Simulation summary

Mg2CuScS4 [Pmm2] by DFT-HSE06 → energy difference ΔE with respect to the I-42m ordered configuration 50.82 meV/atom
Cd3HgTe4 [Pc] by DFT-r2SCAN → energy difference ΔE with respect to the I-42m ordered configuration -0.466 meV/atom
Cu2CdSnSe4 [Pmm2] by PET-OMat-S (machine-learned potential) → energy difference ΔE with respect to the I-42m ordered configuration 26.90 meV/atom
MgGa2SiAs4 [Ama2] by DFT (LDA) (remark: doubtful: it includes the strain energy of another functional's geometry) → energy difference ΔE with respect to the I-42m ordered configuration 40.50 meV/atom
Cu2ZnGeTe4 [Ama2] by DFT-PBEsol → energy difference ΔE with respect to the I-42m ordered configuration 1.591 meV/atom
CdHg2ZnS4 [C2] by DFT-HSE06 → energy difference ΔE with respect to the I-42m ordered configuration -0.486 meV/atom
Cu2GaMnSe4 [Ama2] by SOGGA11 (remark: not the ground state; doubtful: it includes the strain energy of another functional's geometry) → energy difference ΔE with respect to the I-42m ordered configuration 6.966 meV/atom
Mg2AuInS4 [Amm2] by WC (remark: doubtful: it includes the strain energy of another functional's geometry) → energy difference ΔE with respect to the I-42m ordered configuration 50.94 meV/atom